DFT results

When Al4GaP3As2 (Cm) is calculated with GGA-PBEsol (remark: doubtful), the effective mass of electrons is 0.32 m_e.

When monoclinic aluminum niobate (+0.8% uniaxial strain along [010]) is calculated with r²SCAN+rVV10 (remark: doubtful), the effective mass of electrons is 1.33 m_e.

We ran BEEF-vdW on Cu2ZnCdGa2S6 (#1) (+1.2% biaxial strain in the (001) plane) and found that its effective mass of electrons is 0.13 m_e.

When AgAu3Al4O8 (R-3m) is calculated with mTASK, the effective mass of electrons is 0.64 m_e.

When K2TeI2Br2 (#136) is calculated with GGA-PBEsol, the effective mass of electrons is 0.47 m_e.

When C22H18O2 (#2) (at 2 GPa) is calculated with rVV10 (remark: doubtful), the effective mass of electrons is 4.89 m_e.

We ran GGA-PBEsol on CsKNa2Te2 (#119) and found that its effective mass of electrons is 0.22 m_e.

When InIrF6 (#148) is calculated with MS2, the effective mass of electrons is 1.40 m_e.